Formula & Symmetry & Functional & Mass per unit volume [g/cm^3] & Decomposition energy ΔE$_d$ (compound minus competing phases) [meV atom⁻¹] & Crystal binding energy relative to isolated atoms [eV atom⁻¹] & D(E$_F$) [per eV per atom] \\
\hline
Tc$_4$Al$_{11}$ & #2 & r²SCAN & 5.10 & -48 & 4.81 & 0.33 \\